Calculated properties

| Compound | Symmetry | Theory | Remark | Enthalpy of formation [eV/atom] |
|---|---|---|---|---|
| orthorhombic Ag1 Cu1 Ni1 Sn1 | Ama2 | HSE06 hybrid DFT | doubtful: it includes the strain energy of another functional's geometry | -0.02 |
| rhombohedral Al2 Cu1 Ni2 | R3m | PET-OMat-S (machine-learned potential) | - | -0.25 |
| Cu2CdGeSe4 | Pmn21 | PET-OMat-S (machine-learned potential) | - | -0.34 |
| tetragonal Fe1 Ge2 Mn4 N2 V1 | I422 | DFT-LDA | doubtful: it includes the strain energy of another functional's geometry | -0.32 |
| tetragonal Cu2 Nb1 Zn3 | P4/mmm | DFT (PBEsol) | - | -0.10 |
| Cr3Mo3Ge2 | R32 | r2SCAN meta-GGA | - | 0.01 |
| Hg6Zn5CdSe4Te8 | Fmm2 | SOGGA | doubtful: it includes the strain energy of another functional's geometry | -0.26 |
| MgSc2Au2 | P4/mbm | PET-OMat-S (machine-learned potential) | - | -0.72 |
| monoclinic Al1 In2 P3 | Cm | r2SCAN meta-GGA | - | -0.48 |
| alpha-copper divanadate | - | DFT (PBEsol) | not the ground state | -1.69 |
| orthorhombic Ir1 Y1 Zn1 | Cmcm | r2SCAN meta-GGA | - | -0.74 |
| MgCd2Se3 | C2 | GAM | doubtful: it includes the strain energy of another functional's geometry | -0.45 |
| tetragonal Hf1 Mn2 P2 | I4/mmm | r2SCAN meta-GGA | - | -0.69 |
| monoclinic ordered Sn0.5Ge0.5 | Cm | HSE06 hybrid DFT | doubtful: it includes the strain energy of another functional's geometry | 0.07 |
| monoclinic Cl1 In1 S4 Sb2 | C2/m | rev-vdW-DF2 | - | -0.61 |
| monoclinic Mo4 Re1 S9 Te1 | Cm | mBEEF | doubtful: it includes the strain energy of another functional's geometry | -0.63 |